DFT results

crystal, space group, system, lab value, theory, remark, result
zinc-blende GaAs, -, Pb at the Ga position (PbGa), "GaAs (F-43m): defect level below the conduction band = 0.00577 eV (for Pb, donor), defect level above the valence band = 0.12 eV (for Pb, acceptor, photoluminescence), defect level above the valence band = 0.12 eV (for Pb, simple acceptor)", DD-RSH-CAM, "spin-orbit coupling matters here, and is left out; a charge may not be stable; this method missed its lab check", (+1/0) donor level above the valence band 1.40 eV; (+1/0) donor level below the conduction band 0.17 eV; (0/-1) acceptor level above the valence band 1.55 eV; (0/-1) acceptor level below the conduction band 0.02 eV
4H-SiC, -, "P at the C position adjacent to a Si monovacancy (PC–VSi), C on h and Si on k, m = 1 μB at charge -2, m = 0 μB at charge -3, q = -3 in a metastable configuration", -, DFT-r2SCAN, the same atoms are lower as another defect; this method missed its lab check, (-2/-3) triple acceptor level above the valence band 2.50 eV; (-2/-3) triple acceptor level below the conduction band 0.11 eV
HfZrO4, P21, "interstitial As, an ordered alloy", -, DD-RSH-CAM, a lower state may be missing; this method missed its lab check, (+3/+1) transition level above the valence band 3.84 eV; (+3/+1) transition level below the conduction band 2.90 eV; (+1/-1) transition level above the valence band 4.30 eV; (+1/-1) transition level below the conduction band 2.44 eV
alpha-Al2O3, -, "Cd at the Al position (CdAl), ground-state configuration in each charge state", -, HSEsol, not checked against measurements, (0/-1) acceptor level above the valence band 1.35 eV; pressure coefficient of ε(0/-1) − EV 8 meV/GPa; pressure coefficient of the depth of the (0/-1) charge transition level below the conduction band edge 41 meV/GPa